Simulation summary

## Au substituting for Si at the Σ19 (331)[1-10] symmetric tilt grain boundary in diamond-cubic Si, most stable site, charge 0, one solute atom per 0.97 nm²
r²SCAN results
nearest Si neighbor distance of the Au solute: 2.43 Å
Bader charge on the Au solute atom: -1.03 e
μ_Hirshfeld(Au solute): 0.04 μB
gold solute atomic volume from Voronoi analysis: 23.4 Å^3